Q: What does DFT (PBEsol) give for a neutral H interstitial in Hf2RuRh [Fm-3m] (32-atom cell)?
A: The density of states within about 0.4 eV of the Fermi level is 0.707 states/eV per atom.

Task: estimate the r2SCAN meta-GGA result for the point defect Au(Nb) in hexagonal niobium diboride (1-in-8 replacement) (remark: doubtful: two programs disagree under PBEsol).
Answer: substitution energy 5.7 eV